crystal & space group & system & theory & remark & Q at fixed vacancy concentration [eV] \\
\hline
hafnium mononitride & Fm$\bar{3}$m, #225 & Rh diffusion by exchange with a vacancy, replacing nitrogen, with a nitrogen-site vacancy as its partner & RPBE on r²SCAN geometries & the same calculation in r2SCAN missed its lab check & 2.96 \\
niobium disilicide & P6$_{2}$22, #180 & Ca diffusion by exchange with a vacancy, replacing silicon, with a silicon-site vacancy as its partner & RPBE on r²SCAN geometries & the same calculation in r2SCAN missed its lab check & 0.44 \\
W2C & P-31m & Y migration by the vacancy mechanism, on W's site, paired with a vacancy of W & r2SCAN meta-GGA & this method missed its lab check & 2.84 \\
molybdenum mononitride & Pnma, #62 & Cd diffusion by exchange with a vacancy, substituting for Mo, with an Mo vacancy partner, cell setting b < c < a & RPBE on r²SCAN geometries & the same calculation in r2SCAN missed its lab check; the perfect host can distort, which makes this less sure; a structure wasn't relaxed in its final electronic state & 2.32 \\